compound  system  theory  remark  E_vac − E_VBM [eV]
Ga3TeSeS  2D sheet, biaxial in-plane strain ε = +1.5%  PBE0@PBE  -  6.4
Sb2STe2  sheet, -0.75% biaxial strain in its plane  r2SCAN+D3(BJ)  doubtful  4.9
GaInSe2  2D sheet, biaxial in-plane strain ε = +0.75%  GGA-PBE  doubtful  5.9
BiSbSeTe2  sheet  HSE06@PBE  doubtful  5.4
GaS  sheet, -3% biaxial strain in its plane  rev-vdW-DF2  -  6.4
GeBrI  2D sheet, biaxial in-plane strain ε = +0.5%  GGA-PBE  doubtful  6.3
SnZrS4  2D sheet  HSE06@PBE  -  7.1
PbO  sheet  MS2  -  4.9
SnS  2D sheet  HSE06@PBE  -  4.7
ZrHfS4  2D sheet  r2SCAN+rVV10  -  6.8
PbBr2  2D sheet  DFT-LDA  -  7.1
AsSbSeTe2  sheet  optB88-vdW  -  5.2
InSbSeTe2  2D sheet, in the unit cell of BiSbSeTe2  r²SCAN  doubtful  5.7
ZrSeTe  2D sheet, biaxial in-plane strain ε = +2%  MS2  doubtful  5.0
Hf3S4Se2  2D sheet  PBE0@PBE  -  6.8
Sn2SSe3  2D sheet  HSEsol  doubtful  6.6